{"compound": "Bi₂Sn₂Te₅", "space_group": "P-3m1", "system": "at 300 K", "method": "r²SCAN+rVV10", "third-order anharmonic force in classically sampled thermal configurations as a percent of the harmonic force": 22, "100 × τ_4ph⁻¹/τ_total⁻¹ for heat-carrying modes": 15, "percentage of κ_lat carried by phonon coherences": 6}
{"compound": "KMgBO₃", "space_group": "P2₁3", "system": "at 600 K", "method": "r²SCAN", "third-order anharmonic force in classically sampled thermal configurations as a percent of the harmonic force": 20, "100 × τ_4ph⁻¹/τ_total⁻¹ for heat-carrying modes": 18, "percentage of κ_lat carried by phonon coherences": 38}
{"compound": "FeInF₆", "space_group": "P-31c", "system": "at 600 K", "method": "r²SCAN+U", "third-order anharmonic force in classically sampled thermal configurations as a percent of the harmonic force": 29, "100 × τ_4ph⁻¹/τ_total⁻¹ for heat-carrying modes": 22, "percentage of κ_lat carried by phonon coherences": 25}
{"compound": "Y₂BiIrO₈", "space_group": "Cmmm", "system": "at 600 K", "method": "r²SCAN", "third-order anharmonic force in classically sampled thermal configurations as a percent of the harmonic force": 21, "100 × τ_4ph⁻¹/τ_total⁻¹ for heat-carrying modes": 11, "percentage of κ_lat carried by phonon coherences": 6}
{"compound": "full-Heusler Fe₂VAl", "system": "at 600 K", "method": "r²SCAN", "third-order anharmonic force in classically sampled thermal configurations as a percent of the harmonic force": 13, "100 × τ_4ph⁻¹/τ_total⁻¹ for heat-carrying modes": 13, "percentage of κ_lat carried by phonon coherences": 0.00}
{"compound": "AuAsSe", "space_group": "Pca2₁", "system": "at 300 K", "method": "r²SCAN+rVV10", "third-order anharmonic force in classically sampled thermal configurations as a percent of the harmonic force": 17, "100 × τ_4ph⁻¹/τ_total⁻¹ for heat-carrying modes": 10, "percentage of κ_lat carried by phonon coherences": 1}
{"compound": "Y2Ti2O5Se2", "space_group": "I4/mmm", "system": "at 300 K", "method": "r²SCAN", "third-order anharmonic force in classically sampled thermal configurations as a percent of the harmonic force": 16, "100 × τ_4ph⁻¹/τ_total⁻¹ for heat-carrying modes": 9, "percentage of κ_lat carried by phonon coherences": 8}
{"compound": "zircon-type holmium orthovanadate", "system": "at 300 K", "method": "r²SCAN", "third-order anharmonic force in classically sampled thermal configurations as a percent of the harmonic force": 14, "100 × τ_4ph⁻¹/τ_total⁻¹ for heat-carrying modes": 6, "percentage of κ_lat carried by phonon coherences": 4}